compound  space group  case  theory  remark  result
Mo₃W₂Nb₄  P3̄m1  Zr atom occupying a Nb lattice site (Zr_Nb) (14-fold site), on 1 of 16 sublattice sites  BLYP  doubtful: it includes the strain energy of another functional's geometry  substitution energy E_sub 0.23 eV
NiCo₂Ru₃(112̄0)  P3m1  slab thickness = 3.9 Å  DFT (LDA)  -  electron work function 4.41 eV